DFT results

| Formula | Symmetry | System | Functional | Remark | Result |
|---|---|---|---|---|---|
| L12 Pt3Ni | Pm-3m | neutral antisite platinum on the nickel sublattice (Pt_Ni), 32-atom cell | PBE | doubtful | net spin magnetisation per cell 1.833 μ_B |
| Sc2InGaN4 | P21/m | Cd substituting for Ga, 1 in 4 | PBEsol | - | net spin magnetisation per cell 0.938 μ_B; maximum spin magnetic moment on a single atom 0.136 μ_B |
| Na5ReO6 (sodium rhenium oxide) | C2/m | magnesium at the sodium position (Mg_Na) (site 1 of 3), 6.67% Mg | LDA | doubtful: a missing or small moment may come from starting with too little spin, or none | net spin magnetisation per cell 0.000 μ_B; maximum spin magnetic moment on a single atom 0.000 μ_B |
| AlF3 | Pm-3m | neutral Li interstitial, 32-atom cell | revPBE | doubtful | net spin magnetisation per cell 0.349 μ_B; maximum spin magnetic moment on a single atom 0.020 μ_B |
| perovskite KNiF3 | - | strontium at the potassium position (Sr_K), 1 in 6 | PBEsol | doubtful | net spin magnetisation per cell 0.000 μ_B; maximum spin magnetic moment on a single atom 1.442 μ_B |
| In2SeS | P-6m2 | iodine at the selenium position (I_Se), 1 in 8 | LDA | doubtful: the moment doesn't fit the electron count, so bands are partly filled on this k-mesh | net spin magnetisation per cell 0.556 μ_B; maximum spin magnetic moment on a single atom 0.081 μ_B |
| Bi2Te2Se | - | neutral Bi-on-Se antisite in a sheet, 35-atom cell | PBE | doubtful: the moment doesn't fit the electron count, so bands are partly filled on this k-mesh | net spin magnetisation per cell 0.500 μ_B; maximum spin magnetic moment on a single atom 0.065 μ_B |
| GeSi2N4 | Pm | neutral Si vacancy (site 1 of 4), 28-atom cell | RPBE | - | net spin magnetisation per cell 4 μ_B; maximum spin magnetic moment on a single atom 0.782 μ_B |